Simulation summary

With PET-OMat-S+D3(BJ) (machine-learned potential), we obtain for a neutral Ar_i center in YSc2InN4 (Pmmm) (32-atom supercell, elemental reference states) a formation energy E_f of 8.52 eV.
With DFT-LDA, we obtain for the (001) face of ScMnGe (P4/nmm) (film thickness 13.4 Å) a net spin moment of 0.68 μB/atom.
Calculations on TaNbN2 (P-62m) with DFT (PBEsol) yield a frequency of the lowest Γ-point optical mode (negative values denote imaginary frequencies) of 168.7 cm⁻¹.
Calculations on the (001) surface of Li2AuSn2 (I41/amd) (9.8 Å film) with r2SCAN meta-GGA yield an average nearest-neighbor distance of 2.725 Å, a slab thickness between the outermost nuclei of 8.028 Å and a shortest interatomic contact of 2.696 Å.
With rMS-RPBEl, we obtain for the (100) face of LiMgBN2 (I-4m2) (film thickness 7.6 Å) a theoretical minimum direct energy gap of 2.909 eV.
Calculations on a Si_P center (site 3 of 3) in Ga3Al2P5 (C2) (site fraction 1/15) with HSE06 hybrid DFT (remark: doubtful: the run may have ended in a false, metastable or unconverged electronic or spin state) yield a ΔE_sub of 2.69 eV.
Calculations on a neutral La vacancy (6-fold site) in La8As3P3N (R-3m) (30-atom cell) with mTASK yield an electronic density of states near the Fermi level (within about 0.4 eV) of 0.197 states/eV per atom.
Calculations on PbSnTe2 (Amm2) with rev-vdW-DF2 (remark: doubtful: the gap is so narrow that the bands may be inverted) yield a hole effective mass (harmonic mean over directions) of 0.133 m_e. As measured, Pb0.50Sn0.50Te (alloy, NaCl type, Fm-3m) has a hole mass of 0.385 m_e (4.5e+20 carriers per cm³, 77 K, susceptibility mass, p-type, Drude fit, infrared reflectivity).
Calculations on Ni3In2 (P6_3/mmc) with HSE06 hybrid DFT (remark: doubtful: it includes the strain energy of another functional's geometry) yield a ΔE_f of -0.16 eV atom⁻¹.
Calculations on a La_Zr center in C15 ZrCo2 (site fraction 1/8) with HSE06 hybrid DFT yield an electronic density of states near the Fermi level (within about 0.4 eV) of 0.773 states/eV per atom.
With OFR2, we obtain for a neutral V_Al center in Zn7Al (C2/m) (32-site supercell, μ_Al at the Al-rich limit) (remark: doubtful: it includes the strain energy of another functional's geometry) a formation energy E_f of 0.24 eV.
Calculations on a neutral H interstitial in Tl3OAt (P63/mmc) (30-atom cell, from the pure elements) with r2SCAN+D3(BJ)-ATM (remark: doubtful: it includes the strain energy of another functional's geometry) yield a formation energy E_f of 2.00 eV.
Calculations on a 2D sheet of MgSnSi2O6 (R3) (2-layer slab) with r2SCAN+D3(BJ) yield an electron effective mass of 1.17 m_e.
With SCAN+rVV10, we obtain for BaCaPt3Cu (R3m) an electronic density of states near the Fermi level (within about 0.4 eV) of 0.450 states/eV per atom.
With PBEsol0, we obtain for an Au_Hg center (next to 4 Se) in Cs2Hg3Se4 (C2/m) (site fraction 1/12) (remark: doubtful) a theoretical widest band gap in the vicinity of the Fermi level of 1.435 eV and a theoretical energy separation between the highest filled and lowest empty states of 1.435 eV. Experimentally, undoped Cs2Hg3Se4 (Ibam) has a band gap of 2.6 eV.
Calculations on Cu2ZnSnS4 (P-42c) with GW (G₀W₀@HSE06) yield a theoretical widest band gap in the vicinity of the Fermi level of 1.048 eV and a theoretical energy separation between the highest filled and lowest empty states of 1.048 eV.
Calculations on Mg substituting for Li in LiRuO3 (R-3c) (1 in 8) with HSE06 hybrid DFT (remark: doubtful: a missing or small moment may come from starting with too little spin, or none) yield an electronic density of states near the Fermi level (within about 0.4 eV) of 0.389 states/eV per atom.
With WC, we obtain for pyrite-type ZnSe2 (Pa-3) (remark: doubtful: it includes the strain energy of another functional's geometry) a ΔE_f of -0.34 eV atom⁻¹.
With DFT (PBEsol), we obtain for a neutral Mn_Bi center (site 2 of 2) in MnBi2GeS6 (R3) (30-atom supercell, elemental reference states) (remark: not the ground state) a formation energy E_f of 0.31 eV.
With rSCAN, we obtain for the (001) face of aluminum monophosphide (P4_2/mnm) (film thickness 11.7 Å) a theoretical minimum direct energy gap of 2.211 eV. In the lab, bulk AlP (zincblende, F-43m) shows a smallest direct gap of 3.63 eV (4 K, optical).
Calculations on Zn substituting for Cu in Ag3CuCo2Sn2 (R-3m) (1 in 4) with BEEF-vdW (remark: doubtful) yield a spin polarization near E_F of -9.14 %, a net spin magnetisation per cell of 0.973 μB and a maximum atom-resolved spin moment of 0.173 μB.
With SevenNet-0 (machine-learned potential), we obtain for Li6AsBi (Amm2) a V/N of 18.9 Å³/atom.
Calculations on a neutral O_i center in Pt2AgSn4 (R-3m) (28-atom supercell, elemental reference states) with SevenNet-0 (machine-learned potential) (remark: doubtful) yield a formation energy E_f of -0.94 eV.
Calculations on Fe substituting for V in WTiV2O8 (Cmmm) (1 in 4) with HSE06 hybrid DFT yield an electronic density of states near the Fermi level (within about 0.4 eV) of 0.001 states/eV per atom, a net spin magnetisation per cell of 11 μB and a maximum atom-resolved spin moment of 4.167 μB.